Computed values

Sr2RhIrIn4 in Amm2 was studied in r2SCAN (remark: metallic, and in good metals electrons carry most of the heat), where its Pugh ratio (K/G) equals 2.12, its longitudinal wave speed cL equals 3.46 km s⁻¹, its transverse speed of sound equals 1.86 km s⁻¹, its average sound speed v_avg equals 2.08 km s⁻¹, its characteristic Debye temperature Θ equals 214 K and its minimum phonon thermal conductivity equals 0.48 W/m-K.